Q: What does v2-sregTM give for triclinic Ta2WV3C6 (#2)?
A: The density of states within about 0.4 eV of the Fermi energy is 0.460 states/eV per atom.